{"compound": "monoclinic Mo2 O7 Zn1(010) slab", "space_group": "No. 4", "method": "r2SCAN", "surface energy [J m-2]": 0.19}
{"compound": "monoclinic Mg1 Ni1 O6 Si2", "space_group": "No. 15", "method": "HSE06, on the structure from r2SCAN+U", "high-frequency relative permittivity": 3.01}
{"compound": "trigonal ordered ZnTe0.8S0.2", "space_group": "No. 156", "method": "r2SCAN+rVV10", "elastic shear modulus [GPa]": 25, "modulus of elasticity [GPa]": 66}
{"compound": "monoclinic LiSO3Cl (lithium chlorosulfonate)", "space_group": "No. 12", "method": "r2SCANh", "calculated smallest direct gap [eV]": 6.44, "density ρ [g/cm3]": 1.97, "formation energy with respect to competing phases [meV/atom]": -25}
{"compound": "TiTaSbO6", "space_group": "Cc", "method": "r2SCANh", "high-frequency relative permittivity": 5.26, "min ω_opt(Γ) [cm^-1]": 68, "maximum phonon frequency ω_max at Γ (with NAC) [cm^-1]": 927}
{"compound": "orthorhombic Ba1 S3 Sn1", "space_group": "No. 62", "system": "temperature: 300", "method": "Boltzmann equation in PBEsol", "average phonon thermal conductivity at 300 K from Boltzmann transport with the PBEsol functional [W m⁻¹ K⁻¹]": 2.43, "PBEsol Boltzmann-transport lattice thermal conductivity κl along the lowest-κ direction at 300 K [W m⁻¹ K⁻¹]": 1.86, "ratio of κph in the most conductive direction to that in the least conductive (300 K, Boltzmann equation, PBEsol)": 1.87, "mean relative phonon linewidth at 300 K (BTE, PBEsol) [%]": 2.30, "interband tunnelling share of κ_lat at 300 K (Boltzmann equation, PBEsol functional) [%]": 7.00}
{"compound": "DyNiZn", "space_group": "P-62m", "method": "anisotropic Eliashberg theory in r2SCAN", "anisotropic Eliashberg Tc with the r2SCAN functional (incl. SOC correction, if any) [K]": 2.4}
{"compound": "L12 YAl3", "space_group": "Pm-3m", "system": "(221) surface", "method": "r2SCAN", "surface energy [J m-2]": 1.14}